Simulation summary

Q: What does r²SCAN give for a neutral Mo vacancy (next to 6 C) in CrMoCN in P-3m1 (32-atom cell)?
A: The N(E) within ~0.4 eV of EF is 0.304 states/eV per atom.

Q: What does HISS give for IrPt₈(110) in I4/mmm, no. 139 (17.6 Å thick film) (remark: doubtful: it includes the strain energy of another functional's geometry)?
A: The surface energy σ is 1.99 J m-2.

Q: What does HSE give for Gd₂TaNbO₈ in P2, no. 3 (remark: doubtful: it includes the strain energy of another functional's geometry)?
A: The excess enthalpy over a mechanical mixture of P2/c GdTaO₄ and P2/c GdNbO₄ is 0.205 meV/atom.

Q: What does HSE12s give for the (101) surface of RhPdBi4 in P4/mmm (3.9 Å film) (remark: doubtful: it includes the strain energy of another functional's geometry)?
A: The surface energy σ is 0.45 J m-2.

Q: What does GGA-PBEsol give for Ba₂TiMoO₆ in I4/mmm, no. 139?
A: The N(E) within ~0.4 eV of EF is 0.327 states/eV per atom.

Q: What does HSE12+SOC give for TiNi₂Ga(110) in P4/mmm, no. 123 (8.5 Å thick film)?
A: The N(E) within ~0.2 eV of EF is 0.379 states/eV per atom.

Task: estimate the r²SCAN result for dibarium nitride (Ba₂N) in R3̄m, no. 166 (remark: doubtful).
Answer: formation energy per atom -0.63 eV/atom

Q: What does PET-OMat-S (machine-learned potential) give for Pd8SbTe2 in C2/m?
A: The formation energy per atom is -0.34 eV/atom.

Task: estimate the r²SCAN result for CaCu₂Al(101̄0) in P6₃/mmc, no. 194 (10.9 Å thick film).
Answer: mean nearest-neighbor separation 2.577 angstrom, z_max − z_min of the slab's atomic positions 9.135 angstrom and shortest interatomic contact 2.458 angstrom

Task: estimate the PBEsol+DMFT result for wolframite-type indium vanadate.
Answer: largest long-lived d-shell local moment in the paramagnetic state 0.063 μ_B and largest instantaneous d-shell magnetic moment 1.452 μ_B

Q: What does GAM give for the point defect W_Sn in IrSn₂ in Fm3̄m, no. 225 (1 of 16 replaced)?
A: The N(E) within ~0.4 eV of EF is 0.388 states/eV per atom.

Task: estimate the HSE result for the (100) surface of Li2AgAsS4 in I-42m (8.3 Å film).
Answer: theoretical band gap 1.96 eV

Task: estimate the optPBE-vdW result for the point defect Co_Pd (site 4 of 5) in ScZr₃Pd₁₂ in P4/mmm, no. 123 (1 of 24 replaced) (remark: doubtful: it includes the strain energy of another functional's geometry).
Answer: substitution energy E_sub 1.39 eV

Q: What does LDA give for CdSbO₂Cl(010) in P2₁/m, no. 11 (10.0 Å thick film)?
A: The electron affinity is 3.60 eV.

Task: estimate the r2SCAN+D4 result for the neutral point defect V_C in sodium trithiocarbonate (Na₂CS₃) in C2/c, no. 15 (36-atom supercell, referenced to the pure elements).
Answer: ΔEf -0.08 eV

Q: What does HSE give for Al₂SSe₂ in I4₁md, no. 109?
A: The theoretical widest band gap in the vicinity of the Fermi level is 3.617 eV and the theoretical HOMO-LUMO energy gap ΔEHL is 3.617 eV.

Q: What does BEEF-vdW give for the point defect Sb_Sn in ScZr₃Sn₂ in P4̄m2, no. 115 (1 of 8 replaced) (remark: doubtful: it includes the strain energy of another functional's geometry)?
A: The substitution energy E_sub is -0.55 eV.

Task: estimate the r²SCAN result for SrNiIn₄ in Cmcm, no. 63.
Answer: N(E) within ~0.4 eV of EF 0.388 states/eV per atom

Q: What does HSE03 give for NaGe6 in Cmcm?
A: The N(E) within ~0.4 eV of EF is 0.280 states/eV per atom.

Q: What does SevenNet-0 (machine-learned potential) give for CdZn3Se2Te2 in P3m1?
A: The c44 is 13.97 GPa, the Hill-averaged Poisson ratio is 0.346, the polycrystalline longitudinal sound velocity is 3.476 km/s, the vt (polycrystal) is 1.687 km/s and the Debye temperature (elastic) is 185.6 K.

Task: estimate the HSE03 result for Cs₂RhF₄Cl₂(100) in I4/mmm, no. 139 (13.8 Å thick film).
Answer: highest spin moment of any atom 0.694 μ_B

Task: estimate the r2SCAN+D3(BJ) result for the point defect Sb_Si in Ag₂ZnSiTe₄ in I4̄2m, no. 121 (1 of 5 replaced) (remark: doubtful).
Answer: total spin moment per cell 0.252 μ_B and highest spin moment of any atom 0.025 μ_B

Q: What does r²SCAN give for the neutral point defect Cᵢ in Hf₅Al₂N₃ in R3̄m, no. 166 (periodic cell with 40 atoms)?
A: The largest host-atom relaxation distance is 0.162 angstrom.

Q: What does r2SCAN+rVV10 give for Fe₃Al₂Si(101̄0) in P6₃/mmc, no. 194 (8.3 Å thick film)?
A: The E_vac − EF is 4.61 eV.

Task: estimate the PET-OMat-S (machine-learned potential) result for Sc₅Ru₄Pt(101) in P4/mmm, no. 123 (12.5 Å thick film).
Answer: surface energy σ 1.97 J m-2

Q: What does r²SCAN give for the neutral point defect V_Ga in Sc₄NiCu₂Ga in R3̄m, no. 166 (periodic cell with 32 atoms)?
A: The N(E) within ~0.4 eV of EF is 0.659 states/eV per atom.

Task: estimate the HSE03 result for the point defect Zr_Hf in Hf₂TaNbGe₂ in Immm, no. 71 (1 of 10 replaced).
Answer: N(E) within ~0.4 eV of EF 0.389 states/eV per atom

Task: estimate the GGA-PBEsol result for the (010) surface of avogadrite (KBF4) in Pnma (8.2 Å film).
Answer: electron affinity 1.39 eV

Task: estimate the OFR2 result for Ti₃Sb in Pm3̄m, no. 221 (remark: doubtful: it includes the strain energy of another functional's geometry).
Answer: formation energy per atom -0.37 eV/atom

Task: estimate the PET-OMat-S (machine-learned potential) result for the point defect In_Sb in Zr₅Sb₃As in P6₃/mcm, no. 193 (1 of 12 replaced).
Answer: substitution energy E_sub 0.43 eV

Task: estimate the r²SCAN result for Al substituting for In in Cu3In in C2/m (1 in 8).
Answer: unit-cell parameter a 5.397 angstrom, length of lattice vector b 5.392 angstrom, unit-cell parameter c 7.950 angstrom, average nearest-neighbor distance at the 12-coordinate dopant site 2.604 angstrom and atomic volume change ΔΩ/Ω0 -1.525 %

Q: What does HSE give for the point defect Au_Zn (site 4 of 5) in 15R-zinc sulphide (1 of 15 replaced) (remark: doubtful: a missing or small moment may come from starting with too little spin, or none)?
A: The theoretical widest band gap in the vicinity of the Fermi level is 2.639 eV and the theoretical HOMO-LUMO energy gap ΔEHL is 0.000 eV.
As measured, undoped ZnS (phase not stated) has a band gap of 3.66 eV (direct, bulk).